{"formula": "Mg4Pt2GaGe", "sg": "#187", "xc": "HSE06", "N(E) within ~0.2 eV of EF [states/eV per atom]": 0.141}
{"formula": "Be4GeSn", "sg": "#166", "xc": "HSE06", "N(E) within ~0.2 eV of EF [states/eV per atom]": 0.111}
{"formula": "Hf2PbC MAX phase", "case": "+0.75% (0001) biaxial strain", "xc": "N12", "N(E) within ~0.2 eV of EF [states/eV per atom]": 0.373, "strain energy Es [meV per atom]": 1.603, "average in-plane stress (σxx + σyy)/2 (tensile > 0) [GPa]": 2.169}
{"formula": "SrLaAg2As2", "sg": "#164", "xc": "vdW-DF3-opt2", "N(E) within ~0.2 eV of EF [states/eV per atom]": 0.390}
{"formula": "Hf2GaO", "sg": "#160", "xc": "vdW-DF3-opt1", "N(E) within ~0.2 eV of EF [states/eV per atom]": 0.864, "average Fermi velocity [10⁵ m/s]": 2.285}
{"formula": "YCrSi", "sg": "#129", "xc": "r²SCAN+SOC", "remark": "not the ground state; doubtful", "N(E) within ~0.2 eV of EF [states/eV per atom]": 1.110}
{"formula": "RhAl", "sg": "Cmme", "xc": "PBEsol", "N(E) within ~0.2 eV of EF [states/eV per atom]": 0.528}
{"formula": "IrCuZnSn", "sg": "I-4m2", "xc": "PBEsol", "N(E) within ~0.2 eV of EF [states/eV per atom]": 0.393, "average Fermi velocity [10⁵ m/s]": 4.609, "VRH shear modulus G [GPa]": 60.15, "E_VRH [GPa]": 161.5, "elastic constant C11 [GPa]": 220.5, "elastic constant C12 [GPa]": 143.8}